First-principles data

compound & theory & remark & dens. [g/cm3] & Young's modulus E [GPa] & average cation CN & avg. bond length [Å] & formation energy per atom [eV per atom] \\
\hline
(Al2O3)0.573(HfO2)0.291(La2O3)0.137 glass & r2SCAN+rVV10 & a learned potential made the glass & 4.999 & 128 & 5.15 & 2.019 & -3.42 \\
(In2O3)0.61(SiO2)0.305(Ga2O3)0.085 glass & r2SCAN+rVV10 & a learned potential made the glass & 5.883 & 98.1 & 5.18 & 2.059 & -2.04 \\